Simulation summary

Compound & Space group & System & Functional & Remark & Result \\
\hline
Ta & Im-3m & Rh hopping between interstitial positions & optB86b-vdW on r2SCAN geometries & the same calculation in r2SCAN missed its lab check & energy of the highest saddle above the substitutional guest 4.31 eV \\
α-cristobalite SiO2(101) with 4.9 single silanols per nm² & - & N atom (in C4H13N2O3Si; bonded to 2 C and Si; one of 2 alike) of the adsorbed product of the step O-SiH(NMe2)2* + O3 → O-SiH(NMe2)(NMeCH2-OOOH)* (earlier: SiH(NMe2)3 binds at O-H and loses NMe2 as HNMe2), coverage 0.61 per nm² & HSE06 ΔSCF on r2SCAN+rVV10 geometries & its lab check passed, but had no case like this; the product may have lower forms & core-level N 1s binding energy (from the vacuum level of the adsorbate-free surface, calibrated to one measured line) 404.65 eV \\
H2* → 2 H* on I-precovered Mo(110) (6.2 I/nm²) & - & supercell area of 1.12 nm² & harmonic transition-state theory on optB88-vdW//rev-vdW-DF2 & the same calculation in rev-vdW-DF2 missed its lab check on clean surfaces' barriers & log10 of the forward rate constant in s⁻¹ (200 °C) 12.7; log10 of the forward rate constant in s⁻¹ (300 °C) 12.8; log10 of the forward rate constant in s⁻¹ (400 °C) 12.8; log10 of the backward rate constant in s⁻¹ (300 °C, per site at unit coverages) 5.0; log10 of the reaction probability per collision from the gas (300 °C, if the layer doesn't block it) -1.1 \\
bare tetragonal SrTiO3(001), TiO2-ended & - & ordered monolayer of the thiol C12H26S (R-SH → RS* + H*, R = dodecyl, H* on a surface anion) & rev-vdW-DF2 & not checked against measurements; a small difference, which magnifies errors; at one density or more, protons moved, so the layer isn't quite the equation's product & reaction energy per added molecule (on going from 3.30 to 4.95 per nm², negative if favourable) -2.1 eV \\
polar orthorhombic (Pca21) HfO2 with Mg on 3.12% of the cation sites and Mo on 3.12% of the cation sites & - & stress-free, one quasi-random Hf30MgMoO64 cell, uniform polarization reversal with the polar and spacer layers swapping roles & HSE06 on r2SCAN+rVV10 geometries & not checked against measurements; may be too low, as this method's own top may lie elsewhere; another path to the same state is lower & switching barrier 25.7 meV per formula unit \\
second intermediate in the aqueous cleavage of the Si-O bond of Si(OH)F2-OH by water & - & 3 further explicit waters, in pure water, associative path; at this point: adduct & B3LYP-D4/C-PCM & - & Si-O distance (bond to the leaving group) 1.698 Å \\
Si(100)-(2×1) with one OH and one H on each dimer (OH all on the same side of the row) and adsorbed CF & - & non-dissociative adsorption, θ = 0.85 nm⁻² & r2SCAN+rVV10 & the surface is metastable, as it has a lower form; at best metastable, as a reacted form is lower in r2SCAN+rVV10 & deformation energy of the surface 1.32 eV; deformation energy of the adsorbate 0.11 eV; interaction energy of the deformed adsorbate and surface -2.55 eV; nonlocal dispersion term of the adsorption energy -0.17 eV; zero-point energy change on adsorption 0.07 eV; highest harmonic wavenumber of the adsorbate 1022 cm-1 \\
gaseous Si(O)MeF & - & name: fluoro(methyl)oxosilicon & G0W0@ωB97X-D3(BJ)//ωB97X-D3(BJ) & - & binding energy of occupied level 7 (counted from the highest, with levels of like energy grouped) 17.0 eV; binding energy of occupied level 8 (counted from the highest, with levels of like energy grouped) 19.1 eV \\
Mg- and Mo-codoped o-HfO2 (Pca2₁), Mg at 6.25% and Mo at 6.25% of the cation sublattice & - & mechanically free, single Hf28Mg2Mo2O64 SQS, monodomain, long axis as 1, polarization as 3, sign of P taken from the fluorite reference & r2SCAN & not checked against measurements & elastic constant C11 304 GPa; elastic constant C22 381 GPa; elastic constant C33 381 GPa; elastic constant C23 119 GPa; elastic constant C13 79 GPa; elastic constant C12 112 GPa \\
PtAl2 & Fm-3m & Br trapped at a vacancy of Al & RPBE on rescaled r2SCAN geometries & not checked against measurements; the lowest interstitial has a host atom off its site, which may take a high barrier to reach; in the undisturbed crystal it would dissolve less, bind to vacancies much more strongly and perhaps move faster & log10 of the vacancies per host atom needed to trap half of the Br (100 °C) -12.1; log10 of the vacancies per host atom needed to trap half of the Br (400 °C) -6.5; log10 of the vacancies per host atom needed to trap half of the Br (800 °C) -3.9 \\
monoclinic HfO2 & - & H–W complex (H_i–W_Hf), charge 0, spin 1/2, about C1 symmetry, nucleus: O with 1 H at 2.07 Å, 3 Hf at 2.09 to 2.26 Å and 1 W at 2.13 Å, 2.13 Å from the atom with the most spin & HSE06 & - & isotropic ¹⁷O hyperfine coupling a 3.95 MHz; axial ¹⁷O hyperfine coupling b (A∥ = a + 2b) -3.92 MHz; quadrupole coupling eQVzz/h of ¹⁷O -2.67 MHz; field-gradient asymmetry η 0.44; net spin on the atom (in its Voronoi cell) 0.025 electrons; net s spin on the atom (in its PAW sphere) -0.001 electrons \\
zinc blende SiC & - & Fe at the Si position (FeSi), 3C polytype, charge 0, spin 2, about C3v symmetry, nucleus: Si with 4 C at 1.86 to 1.89 Å, 3.09 Å from the atom with the most spin, mean of 6 alike & HSE06 & may be spin-contaminated; the isotropic part lacks core polarization & principal ²⁹Si hyperfine value (smallest in size) -4.54 MHz; principal ²⁹Si hyperfine value (middle in size) -4.83 MHz; principal ²⁹Si hyperfine value (largest in size) -7.03 MHz \\